{"compound": "F-terminated amorphous Al₂O₃ (7.2 F nm⁻²)", "system": "surface Al atom (bonded to F and 4 O, and to F of the adsorbate; 3.3 Å below the adsorbate-free surface's top heavy atom) beside intact adsorbed BF3, coverage 0.90 per nm²", "method": "PBEsol ΔSCF on r2SCAN+rVV10 geometries", "remark": "its lab check passed, but had no case like this; one small patch, and a learned potential made the glass; the surface is metastable, as it has a lower form; a bond of the surface opens", "E_B(Al 2p3/2) − E_B(substrate Al 2p3/2) [eV]": 0.31}